Simulation summary

[HSE06] O vacancy in a stack of orthorhombic Hf0.5Zr0.5O2 between TiN(111) electrodes, 1.1 Å from the electrode's outer plane at interface 1, at a site bonded to 3 Ti + 1 Zr, 6.3×10¹³ per cm² (remark: one site in one model; run without spin): number of Bader electrons that the electrode gains from the defect = 0.83
[HSE06] interstitial O in a stack of amorphous HfO2 between TiN(001) electrodes with 5.2 more O per nm², 4.3 Å from the electrode's outer plane at interface 1, in the amorphous HfO2, 8.6×10¹³ per cm² (remark: one site in one model): number of Bader electrons that the electrode gains from the defect = -0.68, length of the O atom's shortest bond, to Hf = 1.87 Å, Bader charge of the O atom = -1.25 e
[r2SCAN] H interstitial in an electrode/dielectric/electrode stack of (010)-oriented monoclinic ZrO2 between TiN(001), 9.2 Å from the electrode's outer plane at interface 2, in the monoclinic ZrO2, 9.2×10¹³ per cm² (remark: one site in one model; the defect moves or rebonds away from this site): number of Bader electrons that the electrode gains from the defect = -0.39, Bader charge of the H atom = -0.63 e, length of the H atom's shortest bond, to Zr = 2.13 Å
[HSE06] interstitial N in a stack of monoclinic HfO2(010) between Pt(111) electrodes, 1.2 Å from the electrode's outer plane at interface 1, 9.4×10¹³ per cm² (remark: one site in one model; run without spin): number of Bader electrons that the electrode gains from the defect = -0.88, Bader charge of the N atom = -1.03 e
[LAK] La_Hf defect in a W(110)/monoclinic HfO2(010)/W(110) capacitor (O excess of 5.6 nm⁻²), 2.7 Å from the electrode's outer plane at interface 1, at a site bonded to 6 O, 9.4×10¹³ per cm² (remark: one site in one model): number of Bader electrons that the electrode gains from the defect = -0.39, Bader charge of the La atom = 2.05 e